* MoS4W in #187, neutral W-on-Mo antisite, 24-atom supercell: PBE+D3(BJ) avg. 1NN radial relaxation around the defect (+ outward, − inward) 0.001 Å, maximum atomic displacement in the host lattice 0.005 Å